Simulation summary

When CsTl3Cd2Ti2O8 (space group P-4) is calculated with DFT (PBEsol), the volume is 18 Å³/atom.